First-principles data

vacant O site with 2 N occupying 2 adjacent O sites, near the amorphous SiO2/amorphous InGaZnO4 interface, within non-crystalline SiO2, 1.6 Å from interface no. 1 | HSE06 (remark: one site in one model; includes a wider rearrangement of the stack; this method missed its lab check) | +3/+1 CTL referenced to the VBM of amorphous InGaZnO4: 1.95 eV | +1/0 CTL referenced to the VBM of amorphous InGaZnO4: 2.17 eV